Computed values

Formula & Space group & System & Method & Remark & Bulk modulus K [GPa] \\
\hline
CaLu3Se4 & Cmmm & - & r2SCAN & - & 81 \\
Pb₃O₄ & P2₁/c & - & rVV10 & - & 28 \\
BAl2P2As & P3m1 & - & SevenNet-0 (machine-learned potential) & - & 87 \\
CoNiPt2 & P-6m2 & - & EAM (force field) & - & 231 \\
MnHf₂CrZr₂ & Cmcm & at the lattice parameters of Zr₂CrTi₂Mn & PET-OMat-S (machine-learned potential) & - & 177 \\
InZnNi₆ & P-6m2 & - & PET-OMat-S (machine-learned potential) & - & 163 \\
PtRu₅W₂ & Amm2 & - & PBEsol & - & 340 \\
Zn₂BaSi & R3m & - & HSE06 & - & 40 \\
half-Heusler PbPdZr & - & - & MACE-MPA-0 (machine-learned potential) & - & 102 \\
Hf₂GaRbO₆ & P4/mmm & - & MACE-MPA-0 (machine-learned potential) & - & 139 \\
Al₄NiCo₅Ti₂ & I4/mmm & - & PET-OMat-S (machine-learned potential) & - & 164 \\
WV₃C₄ & P4/mmm & - & HSEsol & - & 375 \\
Mo₂WS₂Se₄ & Cm & - & GFN1-xTB (tight binding) & doubtful: it relaxed to a cell whose proportions differ from the given one's by over 8% & 52 \\
CoMo₄Nb & F-43m & - & PET-OMat-S (machine-learned potential) & not the ground state & 186 \\
GaZn₂Y₃ & P-3m1 & - & PBEsol & - & 70 \\
CoMnP & P4/nmm & - & MACE-MPA-0 (machine-learned potential) & - & 138 \\